First-principles data

The reaction O(surface) + 2 HF(g) → 2 F(surface) + H2O(g) on initially bare monoclinic WO3(001), after replacing 0.9 O per nm² by 2 F each (1.08 nm² cell) was studied in r2SCAN+rVV10 (remark: not checked against measurements), where its mean ΔE_rxn from zero up to this coverage equals -0.96 eV. Within r2SCAN-D4//ωB97X-D3(BJ), gaseous CoCp(thf)⁺ (quartet, cation of: (cyclopentadienyl)(tetrahydrofuran)cobalt) (remark: the doublet is spin-contaminated, so the true gap may differ much) is found to have an electronic energy difference E(doublet) − E(quartet) of 0.31 eV.